Computed values

DFT-r2SCAN gives RaSrCuO3 (space group C2/m) a net spin moment of 0.00 μB/atom.